{"compound": "tetragonal PdTiZr", "space_group": "P4/mmm", "method": "SevenNet-l3i5 (machine-learned potential)", "lowest Γ-point phonon frequency excluding acoustic modes (imaginary reported as negative) [cm^-1]": 74.50}
{"compound": "tetragonal InRu2Y3", "space_group": "P4/mmm", "system": "-2% biaxial strain parallel to (110)", "method": "PBEsol", "lowest Γ-point phonon frequency excluding acoustic modes (imaginary reported as negative) [cm^-1]": 62.06}
{"compound": "tetragonal KNa3Te2", "space_group": "P-4m2", "method": "r2SCAN+D4", "remark": "doubtful", "harmonic average of the effective mass of holes over crystal directions [mₑ]": 1.037}
{"compound": "cubic AlCrNiTi", "space_group": "F-43m", "system": "uniaxial strain ∥ [001]: -1.2%", "method": "WC", "net spin moment [Bohr magnetons per atom]": 0.35}
{"compound": "Heusler Ru2SnTi", "space_group": "Fm-3m", "method": "PBEsol", "heat of formation [eV per atom]": -0.59}
{"compound": "hexagonal AgCaGe", "space_group": "P63/mmc", "method": "PBEsol", "remark": "without LO-TO splitting", "highest optical phonon frequency at Γ [cm^-1]": 219}
{"compound": "hexagonal BaO3Pt", "space_group": "P63mc", "method": "PBEsol", "direction-averaged optical dielectric constant": 5.084, "long-wavelength index of refraction (isotropic average)": 2.255, "birefringence Δn (ne − no)": 0.561}
{"compound": "Sr4ZnAl", "space_group": "P4/mmm", "method": "r2SCAN", "average volume per atom [A^3/atom]": 38.1}
{"compound": "tetragonal BaLi2O4Zr", "space_group": "I-42m", "method": "MACE-MPA-0 (machine-learned potential)", "average volume per atom [A^3/atom]": 14.7}
{"compound": "tetragonal AuKSe2", "space_group": "P4/mbm", "system": "-3% biaxial strain parallel to (100)", "method": "r2SCAN+D3(BJ)", "remark": "doubtful", "direction-averaged optical dielectric constant": 7.328, "long-wavelength index of refraction (isotropic average)": 2.707}
{"compound": "rhombohedral CaMgSe2", "space_group": "R3m", "method": "RPA@r2SCAN", "E − E(R-3m) [meV atom⁻¹]": 87.34}
{"compound": "IrPtAl4", "space_group": "C2/m", "method": "r2SCAN", "density ρ [g/cm3]": 9.574, "avg. NN distance rNN [Å]": 2.624, "lattice parameter a [Å]": 8.477, "b lattice parameter [Å]": 3.697, "lattice parameter c [Å]": 5.840, "β angle of the conventional unit cell [°]": 110.2}
{"compound": "rhombohedral Cd3Mg2S3Se2", "space_group": "R3m", "method": "HSE06", "computed smallest valence-to-conduction band gap at the same k-point [eV]": 1.913}
{"compound": "orthorhombic Ge4MoNi2Si4W", "space_group": "C222", "method": "r2SCAN", "density of states within about 0.4 eV of the Fermi energy [states/eV per atom]": 0.646}
{"compound": "trigonal AsNbO6Sn", "space_group": "P312", "method": "MACE-MPA-0 (machine-learned potential)", "average volume per atom [A^3/atom]": 12.4}
{"compound": "tetragonal BaS4Sr3", "space_group": "P4/mmm", "method": "r2SCAN", "lowest Γ-point phonon frequency excluding acoustic modes (imaginary reported as negative) [cm^-1]": 54.60, "average κL at 300 K [W m⁻¹ K⁻¹]": 5.949, "phonon thermal conductivity perpendicular to the c-axis at 300 K [W m⁻¹ K⁻¹]": 6.608, "phonon thermal conductivity along the c-axis at 300 K [W m⁻¹ K⁻¹]": 4.631, "average lattice thermal conductivity of the isotopically pure crystal at 300 K [W m⁻¹ K⁻¹]": 5.979}
{"compound": "Cu3Te2", "space_group": "R32", "method": "MS-B86bl", "heat of formation [eV per atom]": -0.02}
{"compound": "beta-Ti3Au", "space_group": "Pm-3n", "method": "PBEsol+DMFT", "maximum dynamically screened moment of a d shell in the paramagnetic state [μB]": 0.197, "largest instantaneous d-shell magnetic moment [μB]": 1.665, "quasi-particle mass in units of the bare band mass": 1.225}
{"compound": "hexagonal AlIrZr", "space_group": "P63/mmc", "method": "PBEsol", "heat of formation [eV per atom]": -0.70}
{"compound": "triclinic AlGaIn2Se4", "space_group": "P1", "method": "r2SCAN", "average volume per atom [A^3/atom]": 27.9}
{"compound": "tetragonal AgCdCuS4Si", "space_group": "I-4", "method": "HLE17", "computed smallest valence-to-conduction band gap at the same k-point [eV]": 1.842}
{"compound": "Pb2Sn2SeTe3", "space_group": "R3m", "system": "+1% biaxial strain in the (0001) plane", "method": "PBEsol", "energy relative to the unstrained structure [meV atom⁻¹]": 1.274, "average in-plane stress (tensile positive) [GPa]": 0.657}
{"compound": "D022 Al3V", "space_group": "I4/mmm", "system": "+0.5% biaxial strain parallel to (110)", "method": "LDA", "remark": "without LO-TO splitting", "highest optical phonon frequency at Γ [cm^-1]": 398}
{"compound": "tetragonal CuHf2Zr", "space_group": "P4/mmm", "method": "HSE06", "remark": "doubtful: it includes the strain energy of another functional's geometry", "heat of formation [eV per atom]": -0.04}